DFT results

Within rev-vdW-DF2, the sublimation Ga2(tBu)4(CH5N2)2(s) → Ga2(tBu)4(CH5N2)2(g) (CH5N2 has SMILES C[N-]N) (molecular crystal, space group P21/c, 2 formula units per primitive cell, hypothetical packing copied from the Al analogue, an ordered model of a disordered crystal) (remark: this method missed its lab check on differences between like compounds) is found to have a zero-point energy difference (gas − solid) of -1.1 kJ/mol.
the sublimation Ag2(thd)2(PEt3)2(s) → Ag2(thd)2(PEt3)2(g) (molecular crystal, space group P-1, 2 formula units per primitive cell) was studied in rev-vdW-DF2 (remark: this method missed its lab check on differences between like compounds), where its zero-point energy difference (gas − solid) equals -1.7 kJ/mol.